formula & symmetry & method & remark & energy of mixing from SnGe2SiO8 and SnC2SiO8 in the Imm2 structure [meV/atom] \\
\hline
SnGeCSiO8 & Imm2 & PW91 & doubtful: it includes the strain energy of another functional's geometry & 183.5 \\